First-principles data

wurtzite-type AlN with indium substituted on 8.33% of the cation sites, film orientation (0001), 0% biaxial strain, Al$_{44}$In$_{4}$N$_{48}$ simulation cell, one quasi-random structure | LDA (remark: not checked against measurements) | static dielectric tensor component ε$_{11}$ = ε$_{22}$ at constant strain (3 ∥ c) 8.37 | ε$_{33}$^S (static) 9.83
wurtzite AlN co-doped with Zn (8.33% of cation sites) and Zr (8.33% of cation sites), film orientation (0001), -2% biaxial strain, Al$_{40}$Zn$_{4}$Zr$_{4}$N$_{48}$ simulation cell, one quasi-random structure | LDA (remark: not checked against measurements) | static dielectric tensor component ε$_{11}$ = ε$_{22}$ at constant strain (3 ∥ c) 8.99 | ε$_{33}$^S (static) 11.61
hexagonal wurtzite AlN with a cation-site Ti fraction of 8.33% and an anion-site C fraction of 8.33%, fully relaxed, single Al$_{44}$Ti$_{4}$C$_{4}$N$_{44}$ SQS | LDA | static dielectric tensor component ε$_{11}$ = ε$_{22}$ at constant strain (3 ∥ c) 9.01 | ε$_{33}$^S (static) 11.39
wurtzite AlN with Sc on 50% of the cation sites, with the dopants confined to every second basal plane, stress-free, Al24Sc24N48 cell | LDA | static dielectric tensor component ε$_{11}$ = ε$_{22}$ at constant strain (3 ∥ c) 10.89 | ε$_{33}$^S (static) 13.28
GaN (wurtzite), Sc content 25% of all cation sites, adjacent basal planes filled in turn by Sc, Ga$_{36}$Sc$_{12}$N$_{48}$ supercell, cell shape and volume relaxed to zero stress | r²SCAN+rVV10 (remark: not checked against measurements) | static dielectric tensor component ε$_{11}$ = ε$_{22}$ at constant strain (3 ∥ c) 10.73 | ε$_{33}$^S (static) 11.38
wurtzite AlN co-doped with Mg (16.7% of cation sites) and Zr (16.7% of cation sites), film orientation (0001), -1% biaxial strain, Al$_{32}$Mg$_{8}$Zr$_{8}$N$_{48}$ simulation cell, one quasi-random structure | PBEsol (remark: not checked against measurements) | static dielectric tensor component ε$_{11}$ = ε$_{22}$ at constant strain (3 ∥ c) 9.97 | ε$_{33}$^S (static) 13.14
wurtzite-type GaN with lutetium substituted on 8.33% of the cation sites, film orientation (0001), -3% biaxial strain, Ga$_{44}$Lu$_{4}$N$_{48}$ simulation cell, one quasi-random structure | r2SCAN (remark: not checked against measurements) | static dielectric tensor component ε$_{11}$ = ε$_{22}$ at constant strain (3 ∥ c) 9.25 | ε$_{33}$^S (static) 10.66
wurtzite AlN co-doped with Mg (8.33% of cation sites) and Zr (8.33% of cation sites), fully relaxed, single Al$_{40}$Mg$_{4}$Zr$_{4}$N$_{48}$ SQS | LDA | static dielectric tensor component ε$_{11}$ = ε$_{22}$ at constant strain (3 ∥ c) 8.95 | ε$_{33}$^S (static) 11.68
wurtzite AlN co-doped with Mg (8.33% of cation sites) and Zr (8.33% of cation sites), film orientation (0001), -2% biaxial strain, Al$_{40}$Mg$_{4}$Zr$_{4}$N$_{48}$ simulation cell, one quasi-random structure | r2SCAN (remark: not checked against measurements) | static dielectric tensor component ε$_{11}$ = ε$_{22}$ at constant strain (3 ∥ c) 8.39 | ε$_{33}$^S (static) 10.58
wurtzite-type ZnO with Mg substituting 25% of the cations in c-axis-oriented columns, Zn$_{36}$Mg$_{12}$O$_{48}$ supercell, cell shape and volume relaxed to zero stress | PBEsol (remark: not checked against measurements) | static dielectric tensor component ε$_{11}$ = ε$_{22}$ at constant strain (3 ∥ c) 8.39 | ε$_{33}$^S (static) 9.34